Computed values

At the r²SCAN level, the (101) surface of PdPb2 (I4/mcm) (9.1 Å film) shows a mean density of states in a window of roughly ±0.2 eV centred on E$_F$ of 0.554 states/eV per atom.
According to GGA-PBEsol, In$_2$NP (P3m1) has a mean density of states in a window of roughly ±0.2 eV centred on E$_F$ of 0.128 states/eV per atom.